Calculated properties

At the RPBE//rev-vdW-DF2 level, CHC(C)OH(a) → CHC(C)O(a) + H(a) on the Rh(211) facet shows an activation energy from the adsorbed reactant of 0.79 eV.